DFT results

MACE-MPA-0 (machine-learned potential) gives the neutral Al_{In} defect (site 4 of 5) in AlIn5As6 (space group Pm, No. 6) (24-atom supercell, elemental reference states) a ΔEf of -0.34 eV.
HISS gives Zn2Au2YMg (space group P-3m1, No. 164) a D(E) averaged from about 0.4 eV below to about 0.4 eV above EF of 0.360 states/eV per atom.
HSEsol gives the Ir4Sc5Mg (110) surface (space group P4/mmm, No. 123) (film thickness 8.9 Å) a vacuum work function of 4.03 eV.
SG4 gives the (100) surface of SrCaCr2O8 (space group I-4m2) (3.7 Å film) a CBM depth below vacuum of 3.87 eV.
r2SCAN+rVV10+SOC predicts that the La2SrP (11-20) surface (space group R3m, No. 160) (film thickness 4.1 Å) (remark: doubtful: it includes the strain energy of another functional's geometry) has a surface energy of 0.83 J/m^2.
EAM (force field) predicts that Cu4Au (space group I4/mmm, No. 139) (remark: doubtful: it relaxed to a cell whose proportions differ from the given one's by over 8%) has an elastic constant C44 of 86.38 GPa, a VRH Poisson's ratio of 0.361, a vL (polycrystal) of 4.531 km s⁻¹, a vt (polycrystal) of 2.113 km s⁻¹ and a θD^el of 304.4 K.
SCAN+rVV10 gives the Sc2Te3 (10-11) surface (space group R-3c, No. 167) (film thickness 8.9 Å) (remark: doubtful: it includes the strain energy of another functional's geometry) a surface energy of 0.83 J/m^2.
PET-OMat-S (machine-learned potential) gives PdNi3FeZr (space group R3m, No. 160) an E_f of -0.26 eV/atom.
DFT-r2SCAN predicts that the InZnLa2 (110) surface (space group P4/mmm, No. 123) (film thickness 10.6 Å) has a calculated band gap of 0.00 eV.
DFT-HSE06 gives a thin (001)-oriented layer of Ni3P (about 10 Å thick, with cobalt in place of the outermost nickel) a net magnetization of 0.26 Bohr magnetons per atom.
BEEF-vdW predicts that the neutral Pt_{W} defect (next to 8 Pt and 4 W) in PtW (space group Amm2, No. 38) (supercell of 36 atoms) has a D(E) averaged from about 0.4 eV below to about 0.4 eV above EF of 0.689 states/eV per atom.
rVV10 gives a neutral S vacancy (site 5 of 10) in TaMo4S10 (space group Cm) (30-atom cell) a D(E) averaged from about 0.4 eV below to about 0.4 eV above EF of 0.286 states/eV per atom.
DFT (LDA) predicts that a thin (0001)-oriented layer of Ru3Ta (roughly 9 angstroms thick) has a vacuum work function of 4.90 eV.
WC predicts that the BiSn2Ga2 (101) surface (space group I4/mmm, No. 139) (film thickness 11.2 Å) (remark: doubtful: it includes the strain energy of another functional's geometry) has a surface energy of 0.52 J/m^2.
TM gives TaSeTe (space group P3m1, No. 156) a D(E) averaged from about 0.2 eV below to about 0.2 eV above EF of 0.621 states/eV per atom and a ⟨vF⟩ of 4.674 10⁵ m/s.
r2SCAN+D3(BJ)-ATM gives a neutral As interstitial in Y8As4PSe3 (space group R-3m) (32-atom cell, from the pure elements) a ΔEf of 3.50 eV.